ZrSi (Cmmm) | WC | mean density of states in a window of roughly ±0.2 eV centred on E_F: 0.471 states/eV per atom
WTiO4 (Cmmm, #65), ε_biax = -3% in the (100) plane | PBE | mean density of states in a window of roughly ±0.2 eV centred on E_F: 0.592 states/eV per atom | E_strained − E_unstrained: 38.09 meV per atom | average in-plane stress (tensile positive): -19.21 GPa
Ta2MoVC4 (C2/m), -1% biaxial strain in the (001) plane | r2SCAN | mean density of states in a window of roughly ±0.2 eV centred on E_F: 0.340 states/eV per atom | E_strained − E_unstrained: 4.597 meV per atom | average in-plane stress (tensile positive): -7.208 GPa
delta-TiN | revTPSS | mean density of states in a window of roughly ±0.2 eV centred on E_F: 0.410 states/eV per atom | average electron speed at the Fermi level: 7.253 10⁵ m/s
AgMg (R-3m, #166) | LAK | mean density of states in a window of roughly ±0.2 eV centred on E_F: 0.293 states/eV per atom
Co5Ni2Cu (P3m1, #156), lattice fixed to that of Co5Ag2Cu | LDA (VWN) | mean density of states in a window of roughly ±0.2 eV centred on E_F: 1.098 states/eV per atom | spin polarisation of the electronic states near the Fermi level: -67.57 % | largest on-site spin moment: 1.792 μ_B
HfW2Si6 (C2/m) | PBEsol | mean density of states in a window of roughly ±0.2 eV centred on E_F: 0.217 states/eV per atom
CrSb (P6_3/mmc, #194), at 7.5 GPa | PBEsol | mean density of states in a window of roughly ±0.2 eV centred on E_F: 0.559 states/eV per atom | average electron speed at the Fermi level: 4.449 10⁵ m/s | spin polarisation of the electronic states near the Fermi level: 17.68 % | largest on-site spin moment: 2.553 μ_B [experimental value: CrSb (NiAs type, P63/mmc) at ambient pressure: ordered moment = 2.8 μB (for Cr, neutron diffraction)]
IrPd3GeSi3 (R3, #146), at 4.5 GPa | PBEsol | mean density of states in a window of roughly ±0.2 eV centred on E_F: 0.340 states/eV per atom
ε-TaN (P-62m, #189) | PBEsol | mean density of states in a window of roughly ±0.2 eV centred on E_F: 0.100 states/eV per atom
Cu6GaSn (Pmm2, #25) | LDA (VWN) | mean density of states in a window of roughly ±0.2 eV centred on E_F: 0.281 states/eV per atom
LuGaGe (P-6m2, #187), lattice fixed to that of NdGaGe | PBEsol | mean density of states in a window of roughly ±0.2 eV centred on E_F: 0.483 states/eV per atom | average electron speed at the Fermi level: 6.061 10⁵ m/s
Bi2RuAlO6 (R3, #146), lattice fixed to that of Bi2RuScO6 | PBEsol | mean density of states in a window of roughly ±0.2 eV centred on E_F: 0.488 states/eV per atom | spin polarisation of the electronic states near the Fermi level: -95.74 % | largest on-site spin moment: 0.742 μ_B
CoNi3Al4 (R-3m, #166), ε_biax = +1.5% in the (0001) plane | PBE | mean density of states in a window of roughly ±0.2 eV centred on E_F: 0.510 states/eV per atom | E_strained − E_unstrained: 5.934 meV per atom | average in-plane stress (tensile positive): 5.057 GPa
NbZr3Si4 (Pmmm, #47) | PBE | mean density of states in a window of roughly ±0.2 eV centred on E_F: 0.522 states/eV per atom
SnGeSi2N4 (I-4, #82) | vdW-DF | mean density of states in a window of roughly ±0.2 eV centred on E_F: 0.080 states/eV per atom